Computed values

| Crystal | Case | Theory | Remark | Result |
|---|---|---|---|---|
| a W vacancy in a stack of amorphous HfO2 between W(110) electrodes with 6.2 more O per nm² | in the electrode's outer plane at interface 1, at a site bonded to 2 O + 6 W, 8.8×10¹³ per cm² | r²SCAN | one site in one model; includes a wider rearrangement of the stack; only its sign was checked against measurements | electron injection barrier shift (positive = EWF increase) -0.06 eV |
| fcc Cu(111) / D019 Al3Y(0001) junction | bottom-to-top order, 19:3 surface-cell match, maximum strain 0.5%, 7° twist between close-packed rows of successive crystals | r²SCAN | this method missed its lab check; an idealized interface | work of adhesion between bottom Cu and top Al3Y 2.58 J/m2 |
| CH3CH2CH2CH(ads) → CH3CH2CH2C(ads) + H(ads) on the W(110) surface | - | optB88-vdW//rev-vdW-DF2 | not checked against measurements | ΔEr (each adsorbed species calculated separately) -0.86 eV |
| adsorbate-free Si(001)-(2x1) | band of the wag of SiH2 bonded to Ge and Si (mixed with the twist of SiH2 bonded to Ge and Si; one mode per cell) at the reacting site after the step Si2H6(g) → Si2H5* + H* (at the two atoms of one dimer (bare Si and bare Ge)), 2.4 nm² supercell | GGA-PBEsol | not checked against measurements; the product may have lower forms; rough, from few k-points | IIR per cell (in-plane, x + y) 350 km/mol |